Calculated properties

Task: estimate the PBEsol result for PtSr3 (No. 182).
Answer: compression modulus 22 GPa